Simulation summary

Compound & Symmetry & Case & Functional & Remark & Result \\
\hline
triclinic Co$_{10}$CrTi & P1 & - & r²SCAN & doubtful: it includes the strain energy of another functional's geometry & ΔE$_f$ 0.11 eV per atom \\
rhombohedral NaBiTi$_2$O$_6$ (NBT) & R3 & Bi$_{\mathrm{Na}}^{0}$ defect, 40-atom cell, μ$_i$ = μ$_i$(pure element) & PET-OMat-S (machine-learned potential) & - & formation enthalpy 3.26 eV \\
Au$_2$In$_3$ & - & (0001)-oriented film, roughly 13 angstroms thick & HSE & - & computed bandgap 0.00 eV \\
rhombohedral HgMgTe$_4$Zn$_2$ & R3m & - & MS0 & - & computed max. energy gap near E$_F$ 0.642 eV; computed ε(lowest unoccupied) − ε(highest occupied) 0.642 eV \\
rhombohedral Al$_2$Mo$_4$TaW & R-3m & - & GGA-PBEsol & - & elastic modulus C$_{33}$ 380.3 GPa; elastic modulus C$_{44}$ 58.13 GPa; Hill-averaged Poisson ratio 0.363; longitudinal sound speed in the polycrystalline material 5.410 km/s; polycrystalline transverse sound velocity 2.506 km/s; θ$_D$ from the mean sound velocity 337.6 K \\
orthorhombic Ge$_3$Ru$_4$Ti & Pmmm & - & GGA-PBEsol & - & ΔE$_f$ -0.46 eV per atom \\
tetragonal Hf$_2$O$_8$TiZr & P-42m & Zr$_{\mathrm{i}}^{0}$ defect, supercell size: 24 atoms & r²SCAN & - & largest displacement of a host atom 2.508 Å \\
Ga4NP2As & Pm & neutral P vacancy (site 1 of 2), 32-atom cell, from the pure elements & r²SCAN+D3(BJ)-ATM & - & formation enthalpy 3.00 eV \\